First-principles data

Crystal & System & Method & Remark & Result \\
\hline
α-cristobalite SiO2(101) with 4.9 single silanols per nm² & reaction B-O-H* + ZnEt2 → B-O-ZnEt* + C2H6 (next cycle's ligand exchange; following O-H* + BCl3 → O-BCl2* + HCl and then O-BCl2* + H2O → O-BCl(OH)* + HCl and then O-BCl(OH)* + H2O → O-B(OH)2* + HCl; the grafted B is bonded to one O of the surface), 1.63 nm² cell & RPBE//r2SCAN+rVV10 & not checked against measurements & binding energy of the reactant to the surface (negative if bound) 0.42 eV; reaction energy from separated reactants to separated products -0.79 eV; energy of the separated products relative to the separated reactants for the best site identified -0.73 eV; relative energy of the adsorbed product state before desorption (separated reactants = 0) -0.64 eV; energy change on desorption of the product molecule (adsorbed → gas) -0.15 eV \\
Ge(110), with one H on each top Ge atom & etch step (*Ge)(*GeH)2GeF + H2O(g) → (*GeH)2GeF(OH) + *GeH (H2O breaking the Ge-Ge back bond), 1.36 nm² cell & rev-vdW-DF2//r2SCAN+rVV10 & not checked against measurements & adsorption energy ΔE_ads of the unreacted species (more negative = more strongly bound) -0.28 eV; E_rxn (product minus isolated reactants) 0.30 eV \\
Si(110) whose top-layer Si atoms each carry one H & etch step (*Si)(*SiH)2SiI + I(g) → (*SiH)2SiI2 + *Si• (I• breaking the Si-Si back bond), 1.25 nm² surface cell & HSE06-D3(BJ)//r2SCAN+rVV10 with a CCSD(T) cluster correction & not checked against measurements; without the halogen atom's spin-orbit coupling & adsorption energy E_ads prior to reaction, with negative values for exothermic adsorption -0.37 eV; energy change from the separated reactants to the product -0.26 eV \\
NH2/H-terminated AlN(10-10) (one NH2 per surface Al, one H per surface N) & reaction N-AlMe2* + NH2 → N-AlMe(CH2)* + NH3 (hydrogen abstraction by a radical; following N-H* + AlMe3 → N-AlMe2* + CH4; the grafted Al is bonded to one N and one NH2 of the surface), 0.93 nm² supercell & HSE06-D3(BJ)//r2SCAN+rVV10 & not checked against measurements & binding energy of the reactant to the surface (negative if bound) -0.36 eV \\
hydroxylated bixbyite In2O3(111), with 3.4 bridging OH per nm² & reaction OH* + AcOH → OAc* + H2O (surface group's replacement), 1.78 nm² cell & r2SCAN+rVV10 & not checked against measurements; a more strongly bound state lies off this path & E_ads of the unreacted molecule (negative = bound) -0.77 eV \\
hydroxylated α-Al2O3(0001), with 15.3 bridging OH per nm² & reaction O-H* + TiBr4 → O-TiBr3* + HBr (first ligand exchange), 1.37 nm² cell & rev-vdW-DF2//r2SCAN+rVV10 & not checked against measurements & binding energy of the reactant to the surface (negative if bound) -1.39 eV; reaction energy from separated reactants to separated products -0.62 eV; energy of the separated products relative to the separated reactants for the best site identified -1.20 eV; relative energy of the adsorbed product state before desorption (separated reactants = 0) -1.08 eV; energy change on desorption of the product molecule (adsorbed → gas) 0.46 eV \\
H-capped GaP(001)-2×2 & reaction Ga(C2H5)3(g) + H* → Ga(C2H5)2* + C2H6(g) (exchange with a surface group; the molecule's C atom bonds to the surface group's H atom, and the rest of the molecule stays on the surface) at a surface P atom, 1.18 nm² periodic cell with one H atom on every dimer & ωB97M-V//r2SCAN+rVV10 & not checked against measurements & E_ads of the unreacted molecule (negative = bound) -1.27 eV; reaction energy from separated reactants to separated products -1.48 eV; energy change from separated reactants to products still adsorbed on the surface -1.50 eV \\
β-phase Si3N4(0001) at coverages of 6.0 NH2 nm⁻² and 6.0 NH nm⁻² & reaction N-H* + SiHMe3 → N-SiMe3* + H2 (first ligand exchange), 1.50 nm² supercell & r2SCAN+rVV10 & not checked against measurements & binding energy of the reactant to the surface (negative if bound) -0.36 eV; reaction energy from separated reactants to separated products -0.75 eV; relative energy of the adsorbed product state before desorption (separated reactants = 0) -0.78 eV; energy change on desorption of the product molecule (adsorbed → gas) 0.03 eV \\
otherwise H-saturated 3C-SiC(001)-2×1 slab & reaction C2H4(g) → C2H4* (addition to dangling bonds; one C atom bonds to the bare site) at a bare Si atom, adjacent Si-H group, surface supercell of 1.52 nm² & HSE06-D3(BJ)//r2SCAN+rVV10 & not checked against measurements & E_ads of the unreacted molecule (negative = bound) -0.26 eV; energy change on going from the separated reactants to the product -1.00 eV \\